DFT results

According to r2SCAN+rVV10, EtCpH adsorbed on bare Cu(111) (molecular adsorbate, areal density 1.14 nm⁻²) has a shortest C-Cu bond length between adsorbate and surface of 2.21 Å and a largest-magnitude change in C-C bond length on adsorption (signed) of 0.045 Å.